First-principles data

Task: estimate the DD-PBE0 on HSE06 geometries result for Si-site vanadium paired with Si on the C site in 4H-silicon carbide (4H polytype, charge -1, spin 1, on the quasi-cubic site of C and the quasi-cubic site of Si, about C3v symmetry, nucleus: Si with 3 C at 1.88 to 1.89 Å and 1 Si at 2.17 Å, 3.78 Å from the atom with the most spin, mean of 3 alike) (remark: the isotropic part lacks core polarization).
Answer: ²⁹Si Fermi contact term -12.3 MHz and A_dip(²⁹Si) (A∥ = A_iso + 2A_dip) -0.88 MHz